crystal  symmetry  method  remark  result
Co2Ni5Pt3Cu6  P1  MACE-MPA-0 (machine-learned potential)  -  GH 71.77 GPa; Young's modulus E in the Hill approximation 189.5 GPa; ω_max(Γ) of the simulation cell 242.4 cm^-1; energy relative to the composition-weighted average of CoNi4Cu3 and CoPt4Cu3 in their Cm forms -14.47 meV per atom; Voigt-Reuss-Hill Poisson ratio ν_VRH 0.320; aggregate compressional wave velocity VP 4.842 km s⁻¹
Sc2O2ClBr  Pmm2  SevenNet-0+D3(BJ) (machine-learned potential)  -  GH 21.86 GPa; Young's modulus E in the Hill approximation 54.37 GPa; Voigt-Reuss-Hill Poisson ratio ν_VRH 0.243
Hf4BiAsP2  P-6m2  MACE-MPA-0 (machine-learned potential)  -  GH 72.34 GPa; Young's modulus E in the Hill approximation 183.1 GPa; elastic stiffness c11 193.2 GPa; elastic stiffness c12 79.39 GPa; elastic stiffness c13 104.7 GPa; elastic stiffness c33 213.0 GPa
HfCl2Br2  P2/c  r²SCAN+D3(BJ)  -  GH 5.93 GPa; Young's modulus E in the Hill approximation 15.33 GPa; Voigt-Reuss-Hill Poisson ratio ν_VRH 0.293
Zr6AlCrO2  Amm2  PET-OMat-S (machine-learned potential)  -  GH 64.08 GPa; Young's modulus E in the Hill approximation 162.1 GPa; ω_max(Γ) of the simulation cell 402.7 cm^-1; energy relative to the composition-weighted average of Zr3AlO and Zr3CrO in their Cmcm forms 4.763 meV per atom; Voigt-Reuss-Hill Poisson ratio ν_VRH 0.265; aggregate compressional wave velocity VP 5.682 km s⁻¹
LuGaC  P21/m  PET-MAD-S 1.6 (machine-learned potential)  -  GH 89.23 GPa; Young's modulus E in the Hill approximation 210.8 GPa; Voigt-Reuss-Hill Poisson ratio ν_VRH 0.181; aggregate compressional wave velocity VP 4.892 km s⁻¹; transverse acoustic velocity vT in polycrystalline form 3.052 km s⁻¹; Debye temperature from elastic constants 407.5 K
AlPtPd2  C2/m  PET-OMAD-S (machine-learned potential)  -  GH 64.56 GPa; Young's modulus E in the Hill approximation 174.0 GPa; elastic stiffness c11 239.4 GPa; elastic stiffness c12 174.4 GPa; elastic stiffness c13 160.8 GPa; elastic stiffness c33 245.2 GPa
KNa2Au3AsP  R3m  SG4  -  GH 15.16 GPa; Young's modulus E in the Hill approximation 39.65 GPa; energy relative to the composition-weighted average of KNa2Au3As2 and KNa2Au3P2 in their R-3m forms 0.595 meV per atom; Voigt-Reuss-Hill Poisson ratio ν_VRH 0.308; aggregate compressional wave velocity VP 2.785 km s⁻¹; transverse acoustic velocity vT in polycrystalline form 1.467 km s⁻¹
Rb2K2LiAgAs2  P-1  DFT-r2SCAN  -  GH 10.08 GPa; Young's modulus E in the Hill approximation 25.85 GPa; Voigt-Reuss-Hill Poisson ratio ν_VRH 0.283; aggregate compressional wave velocity VP 3.130 km s⁻¹; transverse acoustic velocity vT in polycrystalline form 1.722 km s⁻¹; Debye temperature from elastic constants 181.2 K
Mn4Cr3Ru  Pmmm  SevenNet-l3i5 (machine-learned potential)  doubtful: the cell is unstable against strain in DFT  GH 64.47 GPa; Young's modulus E in the Hill approximation 171.4 GPa; Voigt-Reuss-Hill Poisson ratio ν_VRH 0.329; aggregate compressional wave velocity VP 5.541 km s⁻¹; transverse acoustic velocity vT in polycrystalline form 2.795 km s⁻¹; Debye temperature from elastic constants 407.6 K
Ru2GeSi  P21  PET-MAD-S 1.6 (machine-learned potential)  -  GH 68.82 GPa; Young's modulus E in the Hill approximation 179.9 GPa; Voigt-Reuss-Hill Poisson ratio ν_VRH 0.307; aggregate compressional wave velocity VP 5.202 km s⁻¹; transverse acoustic velocity vT in polycrystalline form 2.744 km s⁻¹; Debye temperature from elastic constants 381.2 K
Ba2SH2  P-3m1  WC  -  GH 21.94 GPa; Young's modulus E in the Hill approximation 55.65 GPa; elastic stiffness c11 67.46 GPa; elastic stiffness c12 22.73 GPa; elastic stiffness c13 28.10 GPa; elastic stiffness c33 67.43 GPa